{"compound": "Ni₅CuZn₃", "space_group": "P6̄2m", "method": "DFT-r2SCAN", "remark": "metallic, and in good metals electrons carry most of the heat", "Pugh's ratio B/G": 3.10, "compressional wave velocity [km/s]": 5.28, "transverse speed of sound [km/s]": 2.51, "average elastic wave velocity v_m [km/s]": 2.82, "Θ_D [K]": 373, "minimum lattice thermal conductivity [W/mK]": 1.1}
{"compound": "BaAgInSn2", "space_group": "I-4m2", "method": "DFT-r2SCAN", "abs. cross section per particle volume (small sphere in water, 400–700 nm) [μm²/μm³]": 13, "abs. cross section per particle volume (small sphere in water, 700–1350 nm) [μm²/μm³]": 5.8}